compound; case; functional; remark; result
amorphous SiO2 with a surface OH density of 4.1 nm⁻²; "reaction O-H* + O-PO(OMe)2* → (O)2PO(OMe)* + MeOH (later ligand exchange; following O-H* + PO(OMe)3 → O-PO(OMe)2* + MeOH; the grafted P is bonded to one O of the surface), in-plane supercell area of 1.45 nm²"; transition-state theory on rev-vdW-DF2//r2SCAN+rVV10; "r2SCAN+rVV10 missed its lab check on barriers; one patch of a glass that a learned potential made"; "log₁₀(k/s⁻¹) for barrier crossing at 100 °C -15.1; log₁₀(k/s⁻¹) for barrier crossing at 200 °C -9.5; log₁₀(k/s⁻¹) for barrier crossing at 300 °C -5.9; log₁₀(k/s⁻¹) for barrier crossing at 400 °C -3.4"
β-Si3N4(0001) with 6.0 NH2 and 6.0 NH per nm²; reaction N-H* + CoCp(CO)2 → N-Co(CO)2* + CpH (first ligand exchange), 1.50 nm² cell; transition-state theory on r2SCAN+rVV10; "this method missed its lab check on barriers; the products lie above the transition state"; "log10 k_ads→TS (k in s⁻¹) at 100 °C -14.8; log10 k_ads→TS (k in s⁻¹) at 200 °C -9.0; log10 k_ads→TS (k in s⁻¹) at 300 °C -5.3; log10 k_ads→TS (k in s⁻¹) at 400 °C -2.6"
clean Ge(001)-2×1; "reaction SiH3CH3(g) → SiH2CH3* + H* (dissociative adsorption; SiH2CH3 goes to the P atom and H to the Ge atom) at the two atoms of one dimer (bare Ge and bare P), 2.56 nm² cell"; transition-state theory on HSE06-D3(BJ)//r2SCAN+rVV10; r2SCAN+rVV10 missed its lab check on barriers; "log10 k_ads→TS (k in s⁻¹) at 300 °C 8.7; log10 k_ads→TS (k in s⁻¹) at 400 °C 9.2; log10 k_ads→TS (k in s⁻¹) at 500 °C 9.5"
Si(100)-(2×1), with one F on each dimer atom; "etch step (*Si)SiF3 + Br(g) → *Si• + SiBrF3(g) (Br• breaking the last Si-Si back bond; once the site has reacted with 2 F2), 1.18 nm² cell"; transition-state theory on HSE06-D3(BJ)//r2SCAN+rVV10 with a CCSD(T) cluster correction; "this method missed its lab check on barriers; a barrierless path may exist; its electronic state is in doubt; semilocal DFT tends to lower or remove radicals' barriers"; "log10 k_ads→TS (s⁻¹) at 25 °C, adsorbed state as reactant 0.7; log10 k_ads→TS (s⁻¹) at 250 °C, adsorbed state as reactant 5.6"